Computed values

In2O3 in the amorphous state, O atom (bonded to 4 In; to 3 In without the defect; 2.53 Å from the defect) at interstitial H (charge -1; as H on metal; nearest metals In at 1.7 Å, In at 3.1 Å, In at 3.1 Å, In at 3.2 Å and In at 3.5 Å) by r2SCAN meta-GGA (remark: not checked against measurements; a learned potential made the glass; usually not the lowest form at this charge; includes a lasting rearrangement of the glass; without the cell's charged background, about 0.2 eV higher per unit of positive charge; with the core hole its sign may differ) => initial-state O 1s binding energy relative to the average for oxygen in the defect-free film 0.06 eV, O 1s binding energy shift without final-state effects, relative to the same atom in the absence of the defect 0.06 eV